Calculated properties

crystal & system & theory & remark & result \\
\hline
amorphous phase of In-Ga-Zn-O with 2:1:1 cation stoichiometry & O atom (bonded to 1 In, 1 Ga and 1 Zn; 2.69 Å from the defect) at an O vacancy (charge 0; the missing O was bonded to 1 In and 2 Ga; nearest metals In at 1.5 Å, Ga at 1.7 Å, Ga at 2.8 Å, Zn at 3.2 Å and Zn at 3.3 Å) & r2SCAN meta-GGA & such values missed their lab check; a learned potential made the glass & C_Q (e²qQ/h) of ¹⁷O -2.80 MHz; EFG tensor asymmetry 0.62 \\
amorphous In-Ga-Zn oxide (In:Ga:Zn = 4:2:3) & O atom (bonded to 1 In and 2 Ga at 1.84 to 2.23 Å), defect-free, quenched sample 4 & HSE06 on r2SCAN geometries & such values missed their lab check; a learned potential made the glass; the sign means little, as η is near 1 & C_Q (e²qQ/h) of ¹⁷O 5.51 MHz \\
non-crystalline InGaZnO4 & O atom (bonded to 2 In and 1 Ga; 3.88 Å from the defect) at interstitial H (charge -1; as a hydroxyl; nearest metals Ga at 2.3 Å, Ga at 2.5 Å, Zn at 2.8 Å, In at 2.9 Å and In at 3.0 Å) & HSE06 on r2SCAN geometries & such values missed their lab check; a learned potential made the glass; it may ionize in a larger cell; metals trap two of the electrons, and in HSE06 such forms are almost never as stable as charge +1; includes a lasting rearrangement of the glass & C_Q (e²qQ/h) of ¹⁷O 5.55 MHz \\
amorphous phase of In-Ga-Zn-O with 1:1:2 cation stoichiometry & O atom (bonded to 2 In and 1 Zn; to 2 In and 2 Zn without the defect; 1.78 Å from the defect) at interstitial H (charge +1; as a hydroxyl; nearest metals Zn at 2.3 Å, In at 2.5 Å, Zn at 2.6 Å, In at 2.7 Å and Zn at 3.2 Å) & HSE06 on r2SCAN geometries & such values missed their lab check; a learned potential made the glass & C_Q (e²qQ/h) of ¹⁷O 4.27 MHz \\
amorphous In-Ga-Zn oxide (In:Ga:Zn = 4:1:1) & O atom (bonded to 3 In and 1 Zn; 2.88 Å from the defect) at an O vacancy (charge 0; the missing O was bonded to 2 In and 1 Ga; nearest metals In at 1.6 Å, In at 1.8 Å, Ga at 2.8 Å, In at 3.2 Å and In at 3.9 Å) & r2SCAN meta-GGA & such values missed their lab check; a learned potential made the glass; includes a lasting rearrangement of the glass & C_Q (e²qQ/h) of ¹⁷O 2.88 MHz; EFG tensor asymmetry 0.16 \\
amorphous phase of In-Ga-Zn-O with 2:2:1 cation stoichiometry & O atom (bonded to 3 In and 1 Ga; to 2 In and 1 Ga without the defect; 2.68 Å from the defect) at interstitial H (charge -1; as H on metal; nearest metals Ga at 1.6 Å, In at 2.7 Å, Zn at 2.8 Å, In at 3.1 Å and Ga at 3.5 Å) & LAK on r2SCAN geometries & such values missed their lab check; a learned potential made the glass; usually not the lowest form at this charge; includes a lasting rearrangement of the glass & C_Q (e²qQ/h) of ¹⁷O 2.53 MHz \\
amorphous In-Ga-Zn oxide (In:Ga:Zn = 1:3:2) & O atom (bonded to 1 In, 1 Ga and 2 Zn; 3.32 Å from the defect) at an O vacancy (charge +2; the missing O was bonded to 1 In, 1 Ga and 1 Zn; nearest metals In at 2.4 Å, Zn at 2.4 Å, Ga at 3.2 Å, Ga at 3.3 Å and In at 3.4 Å) & r2SCAN meta-GGA & such values missed their lab check; a learned potential made the glass; includes a lasting rearrangement of the glass & C_Q (e²qQ/h) of ¹⁷O -2.52 MHz; EFG tensor asymmetry 0.86 \\
amorphous phase of In-Ga-Zn-O with 1:2:1 cation stoichiometry & O atom (bonded to 2 Ga and 1 Zn at 1.87 to 2.03 Å), melt-quench model no. 3, without defects & HSE06 on r2SCAN geometries & such values missed their lab check; a learned potential made the glass & C_Q (e²qQ/h) of ¹⁷O 4.83 MHz \\